Formula  Space group  Theory  Result
monoclinic Mg3Te2Se  Cc, no. 9  r2SCAN+rVV10 shifted to the HSE06 gap  photon energy hν at the 1 per micron onset of direct absorption 3.29 eV; calculated absorption onset relative to the band gap 0.09 eV; photon energy hν at the 10 per micron onset of direct absorption 4.26 eV; α_direct at λ = 589 nm 0.00 per μm; limiting efficiency of a 0.5-micrometre-thick solar cell based on the direct absorption spectrum 2.3 %
Ba2In4Ga3Bi  P-4m2  r2SCAN  optical reflectivity R at 450 nm 62 %; optical reflectivity R at 550 nm 60 %; optical reflectivity R at 633 nm 60 %; optical reflectivity R at 650 nm 60 %